First-principles data

C-type Y2O3, hydrogen–zirconium defect pair (H_{i}–Zr_{Y}), charge -1, C1 symmetry by r2SCAN meta-GGA → mean distance from H to 4 Y neighbours (for the defect's H) 2.308 Å, net spin moment 1 μB